Relaxed structures from a DFT study of an adlayer of atomic Zr on Al-terminated D023-ZrAl3(110)

They can include metastable forms and reference structures, such as a clean host or a free molecule. Learned potentials proposed many of the starting structures, and made any amorphous part.

A slab (66 Al and 19 Zr atoms), relaxed in rev-vdW-DF2 with the first 48 atoms held:
85
Lattice="12.1265 0 0 -0.2084 12.1247 0 0 0 25" pbc="T T F"
Al 6.063 0 6
Al 0.993 1.01 6
Al 8.05 2.021 6
Al 2.979 3.031 6
Al 10.036 4.042 6
Al 4.966 5.052 6
Al -0.104 6.062 6
Al 6.952 7.073 6
Al 1.882 8.083 6
Al 8.938 9.094 6
Al 3.869 10.104 6
Al 10.925 11.114 6
Al 3.529 0.505 7.417
Zr 10.662 1.439 7.417
Zr 5.437 2.602 7.417
Al 0.444 3.537 7.417
Al 7.502 4.546 7.417
Zr 2.508 5.481 7.417
Zr 9.41 6.644 7.417
Al 4.416 7.579 7.417
Al 11.474 8.588 7.417
Zr 6.481 9.523 7.417
Zr 1.256 10.685 7.417
Al 8.389 11.62 7.417
Al 6.063 0 8.834
Al 0.993 1.01 8.834
Al 8.05 2.021 8.834
Al 2.979 3.031 8.834
Al 10.036 4.042 8.834
Al 4.966 5.052 8.834
Al -0.104 6.062 8.834
Al 6.952 7.073 8.834
Al 1.882 8.083 8.834
Al 8.938 9.094 8.834
Al 3.869 10.104 8.834
Al 10.925 11.114 8.834
Zr 3.451 0.581 10.25
Al 10.584 1.516 10.25
Al 5.515 2.525 10.25
Zr 0.522 3.46 10.25
Zr 7.423 4.623 10.25
Al 2.43 5.558 10.25
Al 9.488 6.567 10.25
Zr 4.495 7.502 10.25
Zr 11.396 8.665 10.25
Al 6.403 9.599 10.25
Al 1.334 10.608 10.25
Zr 8.467 11.543 10.25
Al 6.083 0 11.638
Al 8.048 2.019 11.578
Al 10.04 4.036 11.588
Al -0.098 6.058 11.588
Al 1.884 8.085 11.578
Al 3.869 10.085 11.638
Al 0.996 1.019 11.717
Al 2.971 3.029 11.717
Al 4.98 5.057 11.718
Al 6.936 7.06 11.726
Al 8.951 9.11 11.726
Al 10.92 11.1 11.718
Al 3.53 0.503 13.008
Zr 10.673 1.437 13.064
Zr 5.44 2.587 13.082
Zr 2.511 5.47 13.064
Zr 9.421 6.632 13.054
Zr 6.473 9.53 13.053
Zr 1.271 10.682 13.082
Al 0.521 3.462 13.392
Al 7.433 4.612 13.426
Al 4.46 7.544 13.396
Al 11.407 8.655 13.426
Al 8.425 11.577 13.396
Al 8.07 2.035 14.223
Al 10.044 4.041 14.241
Al -0.103 6.054 14.241
Al 1.868 8.062 14.223
Al 6.053 0.019 14.358
Al 3.849 10.114 14.358
Al 4.962 5.097 14.547
Al 6.935 7.07 14.537
Al 8.941 9.111 14.537
Al 10.88 11.117 14.547
Al 1.004 0.997 14.66
Al 2.993 3.021 14.66
Zr 3.563 0.472 15.68

A slab (66 Al and 19 Zr atoms), relaxed in rev-vdW-DF2 with the first 48 atoms held:
85
Lattice="12.1265 0 0 -0.2084 12.1247 0 0 0 25" pbc="T T F"
Al 6.063 0 6
Al 0.993 1.01 6
Al 8.05 2.021 6
Al 2.979 3.031 6
Al 10.036 4.042 6
Al 4.966 5.052 6
Al -0.104 6.062 6
Al 6.952 7.073 6
Al 1.882 8.083 6
Al 8.938 9.094 6
Al 3.869 10.104 6
Al 10.925 11.114 6
Al 3.529 0.505 7.417
Zr 10.662 1.439 7.417
Zr 5.437 2.602 7.417
Al 0.444 3.537 7.417
Al 7.502 4.546 7.417
Zr 2.508 5.481 7.417
Zr 9.41 6.644 7.417
Al 4.416 7.579 7.417
Al 11.474 8.588 7.417
Zr 6.481 9.523 7.417
Zr 1.256 10.685 7.417
Al 8.389 11.62 7.417
Al 6.063 0 8.834
Al 0.993 1.01 8.834
Al 8.05 2.021 8.834
Al 2.979 3.031 8.834
Al 10.036 4.042 8.834
Al 4.966 5.052 8.834
Al -0.104 6.062 8.834
Al 6.952 7.073 8.834
Al 1.882 8.083 8.834
Al 8.938 9.094 8.834
Al 3.869 10.104 8.834
Al 10.925 11.114 8.834
Zr 3.451 0.581 10.25
Al 10.584 1.516 10.25
Al 5.515 2.525 10.25
Zr 0.522 3.46 10.25
Zr 7.423 4.623 10.25
Al 2.43 5.558 10.25
Al 9.488 6.567 10.25
Zr 4.495 7.502 10.25
Zr 11.396 8.665 10.25
Al 6.403 9.599 10.25
Al 1.334 10.608 10.25
Zr 8.467 11.543 10.25
Al 6.064 0.011 11.636
Al 8.053 2.026 11.578
Al 10.04 4.045 11.585
Al 12.018 6.057 11.585
Al 1.877 8.08 11.577
Al 3.857 10.103 11.637
Al 1.009 1.022 11.722
Al 2.968 3.016 11.722
Al 4.973 5.054 11.708
Al 6.937 7.028 11.736
Al 8.982 9.109 11.735
Al 10.923 11.107 11.709
Zr 6.475 9.529 12.95
Zr 10.651 1.448 13.055
Zr 5.449 2.596 13.056
Zr 2.5 5.492 13.055
Zr 9.416 6.637 13.051
Zr 1.263 10.673 13.056
Al 3.477 0.555 13.376
Al 0.511 3.47 13.423
Al 7.431 4.62 13.4
Al 4.473 7.539 13.385
Al 11.4 8.657 13.4
Al 8.429 11.562 13.386
Al 8.059 2.038 14.239
Al 10.033 4.05 14.238
Al 12.014 6.065 14.238
Al 1.866 8.073 14.24
Al 6.037 0.044 14.393
Al 3.825 10.13 14.393
Al 1.016 1.014 14.544
Al 2.975 3.008 14.544
Al 4.97 5.068 14.534
Al 10.91 11.109 14.534
Al 6.947 7.067 14.631
Al 8.944 9.098 14.632
Zr 6.333 9.669 15.717

A slab (66 Al and 22 Zr atoms), relaxed in rev-vdW-DF2 with the first 48 atoms held:
88
Lattice="12.1265 0 0 -0.2084 12.1247 0 0 0 25" pbc="T T F"
Al 6.063 0 6
Al 0.993 1.01 6
Al 8.05 2.021 6
Al 2.979 3.031 6
Al 10.036 4.042 6
Al 4.966 5.052 6
Al -0.104 6.062 6
Al 6.952 7.073 6
Al 1.882 8.083 6
Al 8.938 9.094 6
Al 3.869 10.104 6
Al 10.925 11.114 6
Al 3.529 0.505 7.417
Zr 10.662 1.439 7.417
Zr 5.437 2.602 7.417
Al 0.444 3.537 7.417
Al 7.502 4.546 7.417
Zr 2.508 5.481 7.417
Zr 9.41 6.644 7.417
Al 4.416 7.579 7.417
Al 11.474 8.588 7.417
Zr 6.481 9.523 7.417
Zr 1.256 10.685 7.417
Al 8.389 11.62 7.417
Al 6.063 0 8.834
Al 0.993 1.01 8.834
Al 8.05 2.021 8.834
Al 2.979 3.031 8.834
Al 10.036 4.042 8.834
Al 4.966 5.052 8.834
Al -0.104 6.062 8.834
Al 6.952 7.073 8.834
Al 1.882 8.083 8.834
Al 8.938 9.094 8.834
Al 3.869 10.104 8.834
Al 10.925 11.114 8.834
Zr 3.451 0.581 10.25
Al 10.584 1.516 10.25
Al 5.515 2.525 10.25
Zr 0.522 3.46 10.25
Zr 7.423 4.623 10.25
Al 2.43 5.558 10.25
Al 9.488 6.567 10.25
Zr 4.495 7.502 10.25
Zr 11.396 8.665 10.25
Al 6.403 9.599 10.25
Al 1.334 10.608 10.25
Zr 8.467 11.543 10.25
Al 8.047 2.015 11.643
Al 10.042 4.044 11.643
Al -0.103 6.091 11.626
Al 1.884 8.087 11.588
Al 3.864 10.102 11.588
Al 5.827 12.123 11.626
Al 1.008 1.022 11.733
Al 2.985 3.03 11.711
Al 4.965 5.063 11.722
Al 6.941 7.073 11.722
Al 8.94 9.088 11.711
Al 10.914 11.1 11.733
Al 0.469 3.54 13.033
Al 7.493 4.554 13.048
Al 8.386 11.595 13.033
Zr 10.641 1.46 13.079
Zr 5.425 2.615 13.095
Zr 2.523 5.497 13.08
Zr 9.397 6.655 13.095
Zr 6.465 9.508 13.08
Zr 1.234 10.707 13.091
Al 3.467 0.573 13.374
Al 4.492 7.505 13.418
Al 11.405 8.649 13.374
Al 1.881 8.106 14.244
Al 3.845 10.105 14.244
Al -0.083 6.045 14.309
Al 5.872 12.104 14.309
Al 8.029 2.039 14.406
Al 10.017 4.062 14.406
Al 2.912 3.029 14.602
Al 8.94 9.161 14.602
Al 4.994 5.036 14.688
Al 6.969 7.045 14.688
Al 0.976 0.983 14.751
Al 10.952 11.131 14.75
Zr 0.331 3.512 15.734
Zr 7.549 4.499 15.75
Zr 8.412 11.733 15.734
Zr 10.364 1.732 16.205

A slab (66 Al and 22 Zr atoms, net moment 0.4 μB), relaxed in rev-vdW-DF2 with the first 48 atoms held:
88
Lattice="12.1265 0 0 -0.2084 12.1247 0 0 0 25" pbc="T T F"
Al 6.063 0 6
Al 0.993 1.01 6
Al 8.05 2.021 6
Al 2.979 3.031 6
Al 10.036 4.042 6
Al 4.966 5.052 6
Al -0.104 6.062 6
Al 6.952 7.073 6
Al 1.882 8.083 6
Al 8.938 9.094 6
Al 3.869 10.104 6
Al 10.925 11.114 6
Al 3.529 0.505 7.417
Zr 10.662 1.439 7.417
Zr 5.437 2.602 7.417
Al 0.444 3.537 7.417
Al 7.502 4.546 7.417
Zr 2.508 5.481 7.417
Zr 9.41 6.644 7.417
Al 4.416 7.579 7.417
Al 11.474 8.588 7.417
Zr 6.481 9.523 7.417
Zr 1.256 10.685 7.417
Al 8.389 11.62 7.417
Al 6.063 0 8.834
Al 0.993 1.01 8.834
Al 8.05 2.021 8.834
Al 2.979 3.031 8.834
Al 10.036 4.042 8.834
Al 4.966 5.052 8.834
Al -0.104 6.062 8.834
Al 6.952 7.073 8.834
Al 1.882 8.083 8.834
Al 8.938 9.094 8.834
Al 3.869 10.104 8.834
Al 10.925 11.114 8.834
Zr 3.451 0.581 10.25
Al 10.584 1.516 10.25
Al 5.515 2.525 10.25
Zr 0.522 3.46 10.25
Zr 7.423 4.623 10.25
Al 2.43 5.558 10.25
Al 9.488 6.567 10.25
Zr 4.495 7.502 10.25
Zr 11.396 8.665 10.25
Al 6.403 9.599 10.25
Al 1.334 10.608 10.25
Zr 8.467 11.543 10.25
Al 1.895 8.081 11.623
Al 3.864 10.096 11.578
Al 5.851 12.112 11.635
Al 0.996 1.016 11.712
Al 8.06 1.992 11.651
Al 2.941 3.011 11.741
Al 10.061 4.045 11.654
Al 4.969 5.077 11.719
Al -0.1 6.053 11.658
Al 6.949 7.065 11.721
Al 8.946 9.109 11.728
Al 10.921 11.114 11.708
Zr 5.444 2.589 12.995
Al 7.518 4.531 13.023
Al 11.482 8.604 13.026
Zr 10.656 1.415 13.066
Zr 2.521 5.475 13.062
Zr 9.435 6.644 13.077
Zr 6.493 9.49 13.076
Zr 1.278 10.684 13.069
Al 0.462 3.505 13.342
Al 8.435 11.557 13.348
Al 3.485 0.571 13.424
Al 4.484 7.496 13.385
Al 3.877 10.091 14.238
Al 1.863 8.08 14.31
Al 10.045 4.025 14.415
Al -0.091 6.03 14.438
Al 5.887 12.026 14.369
Al 0.987 1.047 14.547
Al 8.028 1.989 14.46
Al 2.906 3.054 14.627
Al 10.906 11.078 14.589
Al 4.969 4.995 14.684
Al 6.947 7.071 14.694
Al 8.873 9.092 14.746
Zr 7.557 4.517 15.737
Zr 11.42 8.481 15.718
Zr 5.424 2.273 15.827
Zr 9.602 6.471 16.177

A slab (66 Al and 22 Zr atoms), relaxed in rev-vdW-DF2 with the first 48 atoms held:
88
Lattice="12.1265 0 0 -0.2084 12.1247 0 0 0 25" pbc="T T F"
Al 6.063 0 6
Al 0.993 1.01 6
Al 8.05 2.021 6
Al 2.979 3.031 6
Al 10.036 4.042 6
Al 4.966 5.052 6
Al -0.104 6.062 6
Al 6.952 7.073 6
Al 1.882 8.083 6
Al 8.938 9.094 6
Al 3.869 10.104 6
Al 10.925 11.114 6
Al 3.529 0.505 7.417
Zr 10.662 1.439 7.417
Zr 5.437 2.602 7.417
Al 0.444 3.537 7.417
Al 7.502 4.546 7.417
Zr 2.508 5.481 7.417
Zr 9.41 6.644 7.417
Al 4.416 7.579 7.417
Al 11.474 8.588 7.417
Zr 6.481 9.523 7.417
Zr 1.256 10.685 7.417
Al 8.389 11.62 7.417
Al 6.063 0 8.834
Al 0.993 1.01 8.834
Al 8.05 2.021 8.834
Al 2.979 3.031 8.834
Al 10.036 4.042 8.834
Al 4.966 5.052 8.834
Al -0.104 6.062 8.834
Al 6.952 7.073 8.834
Al 1.882 8.083 8.834
Al 8.938 9.094 8.834
Al 3.869 10.104 8.834
Al 10.925 11.114 8.834
Zr 3.451 0.581 10.25
Al 10.584 1.516 10.25
Al 5.515 2.525 10.25
Zr 0.522 3.46 10.25
Zr 7.423 4.623 10.25
Al 2.43 5.558 10.25
Al 9.488 6.567 10.25
Zr 4.495 7.502 10.25
Zr 11.396 8.665 10.25
Al 6.403 9.599 10.25
Al 1.334 10.608 10.25
Zr 8.467 11.543 10.25
Al 6.083 0 11.621
Al 8.053 1.998 11.643
Al 10.058 4.038 11.643
Al -0.104 6.043 11.621
Al 1 1.025 11.734
Al 2.984 3.025 11.71
Al 4.969 5.058 11.715
Al 6.947 7.07 11.715
Al 1.904 8.077 11.666
Al 8.945 9.09 11.71
Al 3.875 10.082 11.666
Al 10.911 11.108 11.734
Al 3.532 0.523 13.027
Al 7.504 4.545 13.014
Al 11.457 8.585 13.027
Zr 10.68 1.422 13.084
Zr 5.467 2.605 13.099
Zr 2.534 5.449 13.073
Zr 9.409 6.615 13.099
Zr 6.514 9.498 13.073
Zr 1.274 10.669 13.083
Al 0.474 3.504 13.352
Al 4.457 7.54 13.357
Al 8.423 11.591 13.352
Al -0.082 6.108 14.309
Al 5.811 12.104 14.309
Al 8.053 2.037 14.366
Al 10.022 4.04 14.366
Al 1.923 8.065 14.437
Al 3.889 10.065 14.437
Al 2.939 2.997 14.595
Al 8.973 9.136 14.595
Al 0.932 1.019 14.73
Al 4.968 5.065 14.664
Al 6.94 7.072 14.664
Al 10.917 11.176 14.73
Zr 3.461 0.395 15.713
Zr 7.53 4.521 15.686
Zr 11.584 8.659 15.714
Zr 1.468 10.478 16.219

A slab (66 Al and 24 Zr atoms), relaxed in rev-vdW-DF2 with the first 48 atoms held:
90
Lattice="12.1265 0 0 -0.2084 12.1247 0 0 0 25" pbc="T T F"
Al 6.063 0 6
Al 0.993 1.01 6
Al 8.05 2.021 6
Al 2.979 3.031 6
Al 10.036 4.042 6
Al 4.966 5.052 6
Al -0.104 6.062 6
Al 6.952 7.073 6
Al 1.882 8.083 6
Al 8.938 9.094 6
Al 3.869 10.104 6
Al 10.925 11.114 6
Al 3.529 0.505 7.417
Zr 10.662 1.439 7.417
Zr 5.437 2.602 7.417
Al 0.444 3.537 7.417
Al 7.502 4.546 7.417
Zr 2.508 5.481 7.417
Zr 9.41 6.644 7.417
Al 4.416 7.579 7.417
Al 11.474 8.588 7.417
Zr 6.481 9.523 7.417
Zr 1.256 10.685 7.417
Al 8.389 11.62 7.417
Al 6.063 0 8.834
Al 0.993 1.01 8.834
Al 8.05 2.021 8.834
Al 2.979 3.031 8.834
Al 10.036 4.042 8.834
Al 4.966 5.052 8.834
Al -0.104 6.062 8.834
Al 6.952 7.073 8.834
Al 1.882 8.083 8.834
Al 8.938 9.094 8.834
Al 3.869 10.104 8.834
Al 10.925 11.114 8.834
Zr 3.451 0.581 10.25
Al 10.584 1.516 10.25
Al 5.515 2.525 10.25
Zr 0.522 3.46 10.25
Zr 7.423 4.623 10.25
Al 2.43 5.558 10.25
Al 9.488 6.567 10.25
Zr 4.495 7.502 10.25
Zr 11.396 8.665 10.25
Al 6.403 9.599 10.25
Al 1.334 10.608 10.25
Zr 8.467 11.543 10.25
Al 8.044 2.007 11.645
Al 10.036 4.042 11.635
Al -0.099 6.076 11.646
Al 1.904 8.091 11.641
Al 3.869 10.104 11.581
Al 5.832 12.117 11.641
Al 1.016 1.027 11.73
Al 2.981 3.031 11.715
Al 4.964 5.052 11.715
Al 6.929 7.056 11.73
Al 8.932 9.085 11.704
Al 10.931 11.124 11.703
Zr 10.659 1.446 13.096
Zr 5.416 2.588 13.073
Al 0.47 3.55 13.054
Al 7.476 4.532 13.054
Zr 2.53 5.495 13.073
Zr 9.413 6.636 13.096
Al 11.453 8.63 13.054
Zr 6.495 9.483 13.109
Zr 1.242 10.724 13.109
Al 8.409 11.578 13.053
Al 3.47 0.576 13.407
Al 4.476 7.507 13.408
Al 3.869 10.103 14.238
Al 1.849 8.119 14.342
Al 5.888 12.089 14.342
Al 8.043 2.028 14.397
Al 10.036 4.042 14.359
Al -0.097 6.056 14.398
Al 2.93 3.046 14.621
Al 5.015 5.036 14.622
Al 8.891 9.043 14.73
Al 10.971 11.164 14.728
Al 0.979 1.029 14.779
Al 6.967 7.054 14.779
Zr 0.315 3.558 15.781
Zr 7.632 4.525 15.78
Zr 11.42 8.482 15.757
Zr 8.443 11.726 15.757
Zr 10.331 1.843 16.242
Zr 9.741 6.241 16.242

A slab (66 Al and 24 Zr atoms), relaxed in rev-vdW-DF2 with the first 48 atoms held:
90
Lattice="12.1265 0 0 -0.2084 12.1247 0 0 0 25" pbc="T T F"
Al 6.063 0 6
Al 0.993 1.01 6
Al 8.05 2.021 6
Al 2.979 3.031 6
Al 10.036 4.042 6
Al 4.966 5.052 6
Al -0.104 6.062 6
Al 6.952 7.073 6
Al 1.882 8.083 6
Al 8.938 9.094 6
Al 3.869 10.104 6
Al 10.925 11.114 6
Al 3.529 0.505 7.417
Zr 10.662 1.439 7.417
Zr 5.437 2.602 7.417
Al 0.444 3.537 7.417
Al 7.502 4.546 7.417
Zr 2.508 5.481 7.417
Zr 9.41 6.644 7.417
Al 4.416 7.579 7.417
Al 11.474 8.588 7.417
Zr 6.481 9.523 7.417
Zr 1.256 10.685 7.417
Al 8.389 11.62 7.417
Al 6.063 0 8.834
Al 0.993 1.01 8.834
Al 8.05 2.021 8.834
Al 2.979 3.031 8.834
Al 10.036 4.042 8.834
Al 4.966 5.052 8.834
Al -0.104 6.062 8.834
Al 6.952 7.073 8.834
Al 1.882 8.083 8.834
Al 8.938 9.094 8.834
Al 3.869 10.104 8.834
Al 10.925 11.114 8.834
Zr 3.451 0.581 10.25
Al 10.584 1.516 10.25
Al 5.515 2.525 10.25
Zr 0.522 3.46 10.25
Zr 7.423 4.623 10.25
Al 2.43 5.558 10.25
Al 9.488 6.567 10.25
Zr 4.495 7.502 10.25
Zr 11.396 8.665 10.25
Al 6.403 9.599 10.25
Al 1.334 10.608 10.25
Zr 8.467 11.543 10.25
Al 6.086 -0.001 11.653
Al 0.996 1.023 11.723
Al 8.051 1.998 11.654
Al 2.968 3.029 11.723
Al 10.058 4.04 11.653
Al 4.969 5.065 11.723
Al -0.103 6.04 11.654
Al 6.94 7.07 11.723
Al 1.905 8.082 11.653
Al 8.942 9.107 11.723
Al 3.87 10.081 11.654
Al 10.913 11.112 11.723
Al 3.545 0.491 13.005
Al 7.518 4.533 13.005
Al 11.49 8.575 13.005
Zr 10.681 1.422 13.077
Zr 5.448 2.594 13.061
Zr 2.527 5.463 13.077
Zr 9.421 6.636 13.061
Zr 6.5 9.505 13.077
Zr 1.267 10.677 13.061
Al 0.485 3.498 13.356
Al 4.458 7.539 13.356
Al 8.431 11.581 13.356
Al 8.06 2.012 14.429
Al 10.047 4.035 14.428
Al -0.094 6.054 14.429
Al 1.893 8.076 14.428
Al 3.879 10.095 14.429
Al 5.866 12.118 14.428
Al 0.971 1.02 14.693
Al 2.972 3.055 14.692
Al 4.944 5.062 14.693
Al 6.945 7.096 14.692
Al 8.916 9.103 14.693
Al 10.918 11.138 14.692
Zr 3.554 0.481 15.701
Zr 7.527 4.523 15.701
Zr 11.5 8.564 15.701
Zr 5.6 2.446 16.121
Zr 9.573 6.488 16.121
Zr 1.419 10.529 16.12

A slab (66 Al and 24 Zr atoms), relaxed in rev-vdW-DF2 with the first 48 atoms held:
90
Lattice="12.1265 0 0 -0.2084 12.1247 0 0 0 25" pbc="T T F"
Al 6.063 0 6
Al 0.993 1.01 6
Al 8.05 2.021 6
Al 2.979 3.031 6
Al 10.036 4.042 6
Al 4.966 5.052 6
Al -0.104 6.062 6
Al 6.952 7.073 6
Al 1.882 8.083 6
Al 8.938 9.094 6
Al 3.869 10.104 6
Al 10.925 11.114 6
Al 3.529 0.505 7.417
Zr 10.662 1.439 7.417
Zr 5.437 2.602 7.417
Al 0.444 3.537 7.417
Al 7.502 4.546 7.417
Zr 2.508 5.481 7.417
Zr 9.41 6.644 7.417
Al 4.416 7.579 7.417
Al 11.474 8.588 7.417
Zr 6.481 9.523 7.417
Zr 1.256 10.685 7.417
Al 8.389 11.62 7.417
Al 6.063 0 8.834
Al 0.993 1.01 8.834
Al 8.05 2.021 8.834
Al 2.979 3.031 8.834
Al 10.036 4.042 8.834
Al 4.966 5.052 8.834
Al -0.104 6.062 8.834
Al 6.952 7.073 8.834
Al 1.882 8.083 8.834
Al 8.938 9.094 8.834
Al 3.869 10.104 8.834
Al 10.925 11.114 8.834
Zr 3.451 0.581 10.25
Al 10.584 1.516 10.25
Al 5.515 2.525 10.25
Zr 0.522 3.46 10.25
Zr 7.423 4.623 10.25
Al 2.43 5.558 10.25
Al 9.488 6.567 10.25
Zr 4.495 7.502 10.25
Zr 11.396 8.665 10.25
Al 6.403 9.599 10.25
Al 1.334 10.608 10.25
Zr 8.467 11.543 10.25
Al 6.063 0.014 11.597
Al 8.045 2.036 11.632
Al 10.049 4.047 11.64
Al 12.021 6.064 11.593
Al 1.873 8.071 11.579
Al 3.868 10.086 11.64
Al 0.995 1.018 11.722
Al 2.978 3.02 11.724
Al 4.97 5.041 11.717
Al 6.934 7.061 11.744
Al 8.97 9.093 11.721
Al 10.937 11.115 11.687
Al 8.445 11.603 13.019
Al 3.484 0.493 13.068
Zr 10.67 1.436 13.076
Al 7.481 4.589 13.097
Zr 2.515 5.468 13.094
Zr 9.415 6.668 13.086
Zr 6.496 9.537 13.064
Zr 1.244 10.645 13.057
Zr 5.42 2.598 13.258
Al 0.449 3.48 13.35
Al 4.462 7.572 13.312
Al 11.401 8.639 13.38
Al 1.861 8.049 14.246
Al 5.87 12.061 14.235
Al 8.104 2.022 14.343
Al 12.02 6.057 14.258
Al 9.981 4.091 14.358
Al 3.779 10.14 14.403
Al 1.03 0.941 14.624
Al 2.823 2.987 14.589
Al 4.987 5.207 14.575
Al 10.932 11.081 14.554
Al 6.979 7.079 14.706
Al 8.9 9.099 14.758
Zr 8.432 11.692 15.75
Zr 3.76 0.605 15.822
Zr 7.315 4.296 15.851
Zr 6.106 9.912 16.036
Zr 6.476 1.277 16.583
Zr 4.62 3.395 16.628

A slab (66 Al and 26 Zr atoms, net moment 0.3 μB), relaxed in rev-vdW-DF2 with the first 48 atoms held:
92
Lattice="12.1265 0 0 -0.2084 12.1247 0 0 0 25" pbc="T T F"
Al 6.063 0 6
Al 0.993 1.01 6
Al 8.05 2.021 6
Al 2.979 3.031 6
Al 10.036 4.042 6
Al 4.966 5.052 6
Al -0.104 6.062 6
Al 6.952 7.073 6
Al 1.882 8.083 6
Al 8.938 9.094 6
Al 3.869 10.104 6
Al 10.925 11.114 6
Al 3.529 0.505 7.417
Zr 10.662 1.439 7.417
Zr 5.437 2.602 7.417
Al 0.444 3.537 7.417
Al 7.502 4.546 7.417
Zr 2.508 5.481 7.417
Zr 9.41 6.644 7.417
Al 4.416 7.579 7.417
Al 11.474 8.588 7.417
Zr 6.481 9.523 7.417
Zr 1.256 10.685 7.417
Al 8.389 11.62 7.417
Al 6.063 0 8.834
Al 0.993 1.01 8.834
Al 8.05 2.021 8.834
Al 2.979 3.031 8.834
Al 10.036 4.042 8.834
Al 4.966 5.052 8.834
Al -0.104 6.062 8.834
Al 6.952 7.073 8.834
Al 1.882 8.083 8.834
Al 8.938 9.094 8.834
Al 3.869 10.104 8.834
Al 10.925 11.114 8.834
Zr 3.451 0.581 10.25
Al 10.584 1.516 10.25
Al 5.515 2.525 10.25
Zr 0.522 3.46 10.25
Zr 7.423 4.623 10.25
Al 2.43 5.558 10.25
Al 9.488 6.567 10.25
Zr 4.495 7.502 10.25
Zr 11.396 8.665 10.25
Al 6.403 9.599 10.25
Al 1.334 10.608 10.25
Zr 8.467 11.543 10.25
Al 6.055 0.005 11.623
Al 8.034 2.034 11.623
Al 10.05 4.056 11.646
Al -0.095 6.068 11.574
Al 1.863 8.077 11.637
Al 1.015 1.026 11.74
Al 2.984 3.019 11.718
Al 4.961 5.029 11.69
Al 6.947 7.068 11.727
Al 8.949 9.1 11.713
Al 3.863 10.104 11.664
Al 10.934 11.092 11.711
Zr 10.652 1.444 13.042
Al 8.419 11.589 13.002
Al 3.492 0.514 13.112
Al 7.511 4.594 13.088
Zr 2.504 5.46 13.096
Zr 9.412 6.69 13.095
Al 4.408 7.582 13.051
Zr 6.465 9.525 13.098
Zr 1.242 10.677 13.067
Zr 5.437 2.628 13.287
Al 0.441 3.491 13.343
Al 11.42 8.67 13.387
Al -0.099 6.091 14.239
Al 8.122 2.029 14.31
Al 5.88 12.079 14.314
Al 9.97 4.161 14.427
Al 1.914 8.073 14.351
Al 5.028 5.209 14.479
Al 3.835 10.142 14.472
Al 2.825 2.999 14.584
Al 1.01 0.969 14.689
Al 8.964 9.102 14.711
Al 10.969 11.16 14.702
Al 7.05 7.151 14.805
Zr 8.392 11.66 15.727
Zr 4.459 7.644 15.782
Zr 3.793 0.701 15.877
Zr 7.346 4.341 15.856
Zr 10.464 1.827 15.957
Zr 6.187 9.924 16.218
Zr 6.589 1.5 16.59
Zr 4.584 3.537 16.645

A slab (66 Al and 26 Zr atoms), relaxed in rev-vdW-DF2 with the first 48 atoms held:
92
Lattice="12.1265 0 0 -0.2084 12.1247 0 0 0 25" pbc="T T F"
Al 6.063 0 6
Al 0.993 1.01 6
Al 8.05 2.021 6
Al 2.979 3.031 6
Al 10.036 4.042 6
Al 4.966 5.052 6
Al -0.104 6.062 6
Al 6.952 7.073 6
Al 1.882 8.083 6
Al 8.938 9.094 6
Al 3.869 10.104 6
Al 10.925 11.114 6
Al 3.529 0.505 7.417
Zr 10.662 1.439 7.417
Zr 5.437 2.602 7.417
Al 0.444 3.537 7.417
Al 7.502 4.546 7.417
Zr 2.508 5.481 7.417
Zr 9.41 6.644 7.417
Al 4.416 7.579 7.417
Al 11.474 8.588 7.417
Zr 6.481 9.523 7.417
Zr 1.256 10.685 7.417
Al 8.389 11.62 7.417
Al 6.063 0 8.834
Al 0.993 1.01 8.834
Al 8.05 2.021 8.834
Al 2.979 3.031 8.834
Al 10.036 4.042 8.834
Al 4.966 5.052 8.834
Al -0.104 6.062 8.834
Al 6.952 7.073 8.834
Al 1.882 8.083 8.834
Al 8.938 9.094 8.834
Al 3.869 10.104 8.834
Al 10.925 11.114 8.834
Zr 3.451 0.581 10.25
Al 10.584 1.516 10.25
Al 5.515 2.525 10.25
Zr 0.522 3.46 10.25
Zr 7.423 4.623 10.25
Al 2.43 5.558 10.25
Al 9.488 6.567 10.25
Zr 4.495 7.502 10.25
Zr 11.396 8.665 10.25
Al 6.403 9.599 10.25
Al 1.334 10.608 10.25
Zr 8.467 11.543 10.25
Al 6.08 0.012 11.636
Al 8.05 2.021 11.565
Al 10.019 4.03 11.636
Al -0.104 6.049 11.621
Al 1.882 8.083 11.613
Al 3.869 10.118 11.622
Al 0.992 1.004 11.713
Al 2.981 3.037 11.713
Al 4.967 5.061 11.72
Al 6.938 7.044 11.725
Al 8.953 9.122 11.725
Al 10.923 11.106 11.72
Al 3.509 0.563 13.07
Zr 10.678 1.386 13.117
Zr 5.421 2.655 13.117
Al 0.464 3.477 13.07
Zr 2.474 5.475 13.097
Zr 9.4 6.649 13.053
Al 4.431 7.547 13.051
Al 11.459 8.619 13.05
Zr 6.49 9.518 13.052
Zr 1.289 10.691 13.097
Al 7.407 4.655 13.44
Al 8.483 11.511 13.44
Al 8.049 2.02 14.216
Al 11.996 6.052 14.34
Al 1.882 8.083 14.308
Al 3.894 10.113 14.34
Al 6.042 0.089 14.368
Al 10.056 3.951 14.368
Al 0.981 0.94 14.803
Al 2.99 3.101 14.803
Al 4.918 5.114 14.756
Al 6.925 7.148 14.805
Al 8.964 9.018 14.805
Al 10.972 11.053 14.755
Zr 3.58 0.379 15.791
Zr 0.392 3.662 15.791
Zr 4.28 7.684 15.808
Zr 11.61 8.483 15.808
Zr 9.595 6.243 15.933
Zr 6.295 9.922 15.933
Zr 2.085 5.91 16.213
Zr 1.676 10.257 16.212
